{"compound": "W₂Mo₂Se₇Te", "space_group": "Pm", "system": "Mo_Se⁰ defect (site 2 of 7), simulation box of 24 atoms", "method": "GGA-PBE", "net spin moment of the cell [μB]": 2, "largest spin moment on one atom [μB]": 1.951}
{"compound": "beta-MoB2", "space_group": "R-3m", "system": "neutral H interstitial, 24-atom cell, Mo-rich", "method": "GGA-PBEsol", "formation energy [eV]": 0.76}
{"compound": "Cu2Sb-type MnAlGe", "space_group": "P4/nmm", "system": "Mn_Al⁰ defect, 24-atom supercell, referenced to the pure elements", "method": "MACE-MPA-0 (machine-learned potential)", "formation energy [eV]": 0.78}
{"compound": "AlInGa6As8", "space_group": "Pm", "method": "GGA-PBE", "remark": "doubtful: the gap is so narrow that the bands may be crossed or inverted", "calculated band gap [eV]": 0.09}
{"compound": "Sr₂TiSnO₆", "space_group": "P4/mbm", "system": "(100)-oriented surface, thickness t = 5.7 Å", "method": "rigid-ion Morse (force field)", "surface energy [J/m2]": 1.42}
{"compound": "HfTi₃N₄", "space_group": "R-3m", "system": "Sn_Ti defect (site 2 of 2), 1/12 substitution", "method": "GGA-PBE", "density of states within about 0.4 eV of the Fermi level [states/eV per atom]": 0.428}
{"compound": "Sc₃In₂GaN₆", "space_group": "P3m1", "method": "r²SCAN", "remark": "doubtful: it includes the strain energy of another functional's geometry", "energy of mixing from ScInN2 and ScGaN2 in the P3m1 structure [meV/atom]": 14.94}
{"compound": "K₂Pb₂Si₂O₇", "space_group": "P-3", "system": "(10-10)-oriented surface, thickness t = 9.9 Å", "method": "GGA-PBE", "electron affinity [eV]": 1.40}
{"compound": "YGa3O6", "space_group": "R3", "method": "GGA-PBE", "density [g/cm³]": 5.907, "mean distance to the nearest neighbour [Å]": 1.984, "lattice constant a [Å]": 5.249, "lattice constant c [Å]": 13.93, "mean distance from Y to its 6 nearest neighbours [Å]": 2.289, "mean distance from Ga to its 6 nearest neighbours [Å]": 2.043}
{"compound": "TiSiO₄", "space_group": "C2/m", "system": "V_O⁰ defect (next to 3 Si), 36-atom supercell, referenced to the pure elements", "method": "GGA-PBEsol", "formation energy [eV]": 3.83}
{"compound": "Fe₂CoNi", "space_group": "Pmmm", "system": "(110)-oriented surface, thickness t = 7.9 Å", "method": "LDA", "mean distance to the nearest neighbour [Å]": 2.394, "distance between the film's outermost nuclei [Å]": 5.953, "shortest distance between two atoms [Å]": 2.383}
{"compound": "PrAlO₃", "space_group": "R-3c", "method": "LDA", "largest spin moment on one atom [μB]": 1.968}
{"compound": "α-LaS₂", "space_group": "P2₁/c", "system": "Sb_S defect (next to 5 La), 1/16 substitution", "method": "WC", "remark": "doubtful: the moment doesn't fit the electron count, so bands are partly filled on this k-mesh", "net spin moment of the cell [μB]": 0.777, "largest spin moment on one atom [μB]": 0.395}
{"compound": "NiPt", "space_group": "R-3m", "system": "(11-20)-oriented surface, thickness t = 4.0 Å", "method": "revPBE", "surface energy [J/m2]": 2.16}
{"compound": "InAl₄P₅", "space_group": "R3m", "system": "(11-20)-oriented surface, thickness t = 3.9 Å", "method": "PBE+D3(BJ)", "remark": "doubtful: it includes the strain energy of another functional's geometry", "surface energy [J/m2]": 0.90}
{"compound": "Al₃GaH₁₂", "space_group": "R-3m", "method": "r²SCAN", "formation energy [eV/atom]": 0.03}